Computed values

* InAs (110)–Gd interface: r2SCAN with HSE06 band edges (remark: this method failed a lab check: a barrier's change between two contacts on one III–V crystal; this method failed a lab check: a barrier's change between two nitrides or other such compounds on Si or Ge; 4f levels left out) electron barrier -0.539 eV, hole barrier 0.788 eV
* HfC (100) on a cubic ZnS (100) substrate: r2SCAN+rVV10 (remark: this method failed a lab check: work of separation) work of separation 1.14 J/m²